Calculated properties

## Al10CuTa (No. 2), Vac_Al^0 center (next to 9 Al and 3 Cu), 36-atom supercell, elemental reference states
MACE-MPA-0 (machine-learned potential) results
formation energy E_f: 0.56 eV

## NiSi2Ti (100) (No. 31), film 9.5 angstroms in thickness
RPBE results
remark: doubtful: it includes the strain energy of another functional's geometry
γ_surf: 1.09 J/m²